Calculated properties

compound & space group & system & theory & remark & result \\
\hline
FeCo$_{3}$ & Pm-3m, No. 221 & - & r²SCAN & - & mass per unit volume 8.73 g/cc; energy above the convex hull of competing phases 97 meV per atom; crystal binding energy relative to isolated atoms 4.72 eV per atom; DOS(E$_{F}$) 0.54 per eV per atom \\
chalcopyrite MgSiAs2 & I-42d & temperature: 300, mass of: As, mass: 31.0 & Boltzmann equation in r²SCAN+rVV10, with As's mass set to 31 & - & average lattice thermal conductivity at 300 K (BTE, r2SCAN) with the atomic mass of one element changed 21.18 W m-1 K-1; largest eigenvalue of κ$_{lat}$ (r2SCAN, phonon BTE, T = 300 K, one element's mass altered) 21.23 W m-1 K-1; lattice thermal conductivity along the least conductive direction at 300 K (BTE, r2SCAN, one element's atomic mass modified) 21.09 W m-1 K-1; ratio of maximum to minimum directional lattice thermal conductivity at 300 K from the Boltzmann transport equation with r2SCAN and an altered atomic mass for one element 1.01; isotopically pure average lattice thermal conductivity at 300 K (r2SCAN, BTE, one element's mass changed) 21.61 W m-1 K-1; mean phonon Γ/ω at 300 K (r2SCAN BTE, atomic mass of one species altered) 0.68 % \\
Ti$_{2}$InN MAX phase & - & - & phonons alone in r²SCAN, at 300 K & - & electronic mean free path ℓ at T = 300 K 6.5 nm; electron-phonon resistivity ρ$_{e}$-ph at T = 300 K 33.76 μΩ cm \\
BaZn$_{2}$O$_{3}$ & Immm, No. 71 & - & r²SCAN & - & Debye velocity v$_{D}$ 3.22 km s⁻¹; max. P-wave velocity V$_{P}$ over all directions 5.96 km s⁻¹; minimum sound velocity over all directions 2.24 km s⁻¹; acoustic impedance Z (polycrystal) 36.5 MRayl; Cahill's glass limit of the phonon thermal conductivity at 300 K 0.99 W m-1 K-1 \\
Ag$_{2}$InGaO$_{4}$ & R-3m, No. 166 & wavelength: 355, thickness: 2000, diameter: 80, bias: 5, gap: HSE06, bands: semilocal & HSE06, with r²SCAN's spin-orbit correction & - & calculated absorber energy bandgap (E$_{g}$) in the photodiode 1.71 eV \\
Sr$_{2}$Cu$_{2}$ThSe$_{5}$ & C2/m, No. 12 & - & r²SCAN+rVV10 & - & bulk elastic modulus 50 GPa \\
CoSn(BO$_{3}$)$_{2}$ & R-3, No. 148 & - & r²SCAN+U & - & calculated bandgap 3.6 eV \\
KSn4S8 & C2/m & - & r²SCAN+rVV10 & - & calculated bandgap 0.0 eV \\
Ni$_{5}$BeB$_{2}$ & I4/mcm, No. 140 & - & r²SCAN & - & enthalpy of formation -0.3 eV per atom \\
HfBi & Cmcm, No. 63 & - & r²SCAN, from the optical spectrum & - & Drude plasma energy ħω_p 2.52 eV \\
AgCdInSe$_{3}$ & Cm, No. 8 & - & r²SCAN+rVV10 & - & net magnetization 0.0 μ_B/atom \\
Sc$_{5}$Si$_{3}$ & P6$_{3}$/mcm, No. 193 & - & r²SCAN & - & volume per atom 20 Å³ per atom \\
Rb$_{2}$HgAsBr$_{6}$ & Fm-3m, No. 225 & - & r²SCAN+rVV10 & - & unscreened plasma frequency along a 2.81 eV; b-axis plasma frequency 2.81 eV; ħω_p,c 2.81 eV; plasma frequency maximized over polarization directions 2.81 eV \\
CuAlTe2 & I-42d & - & HSEsol & without LO-TO splitting & top zone-centre optical mode 330 cm^-1 \\
La$_{3}$Os & Pnma, No. 62 & - & phonons alone in r²SCAN, at 300 K & - & electronic mean free path ℓ at T = 300 K calculated with r²SCAN 0.7 nm \\
GeSiTe3 & P21/c & (100) surface & r²SCAN+D4 & - & ionization energy 5.1 eV \\